| Crystal | Space group | System | Method | Theoretical E$_g$ (direct) [eV] |
|---|---|---|---|---|
| In$_2$AlAs$_2$Sb(100) surface | No. 119 | 8.6 Å slab | DFT (PBEsol) | 0.725 |
| Cd$_3$HgZnS$_5$ | No. 160 | - | hybrid DFT (HSE06) | 1.557 |
| GeI$_2$ | No. 164 | two-dimensional (2D) nanosheet, 2-layer | WC | 2.183 |
| VTe$_2$H | No. 160 | two-dimensional (2D) nanosheet, 1-layer | rVV10 | 1.126 |